Crystal  Space group  Case  Method  Remark  Result
Rb2AsOF5  I4mm  neutral O vacancy, 36-atom cell, from the pure elements  r2SCAN meta-GGA  -  ΔEf 1.9 eV
LaAu3As2  P-1  (100) surface, 8.4 Å film  r2SCAN meta-GGA  -  work function φ 3.7 eV
NbTa2  I4/mmm  (100) surface, 6.6 Å film  vdW-DF-cx  doubtful: it includes the strain energy of another functional's geometry  surface formation energy 3.2 J/m²
In6GaN2As5  Cm  Sn substituting for In (site 2 of 6), 1 in 18  BEEF-vdW  -  density of electronic states g(E) within roughly 0.4 eV on either side of the Fermi level 0.101 states/eV per atom
As2BaHfO8  C2/m  -  r2SCAN meta-GGA  -  cell parameter a 8.595 Å; lattice parameter b 5.570 Å; lattice parameter c 7.956 Å
Cl4MoO  I4  Nb incorporated on the Mo sublattice (NbMo), 1 in 4  HSE06+D3(BJ)  -  calculated max. energy gap near EF 1.903 eV; calculated gap between the highest occupied and lowest unoccupied levels 0.360 eV; net μ_spin per cell 1 μ_B; maximum spin magnetic moment on a single atom 0.219 μ_B
Pt3S7SeSn  Cm  neutral F interstitial (F_i), 24-atom cell  r2SCAN+D3(BJ)  -  greatest distance moved by any host atom 0.996 Å
InPt2Tb  P6_3/mmc  -  r2SCAN meta-GGA  -  magnetic moment 1.5 μB/atom